ZrB2 (P-3m1), Pd substituting for Zr, 1 in 18 / DFT-PBEsol / substitution energy E_sub 5.2 eV
monoclinic InGaAl4N2P4 (Cm) / hybrid DFT (HSE06) / arithmetic mean of the Voigt and Reuss shear moduli 59.07 GPa / Young's modulus E in the Hill approximation 149.9 GPa / mixing energy relative to InAl2NP2 and GaAl2NP2 in the Imm2 structure 0.667 meV per atom / ν_VRH 0.269 / hardness (Vickers, empirical estimate) 8.919 GPa / longitudinal wave velocity of the polycrystalline aggregate 7.280 km/s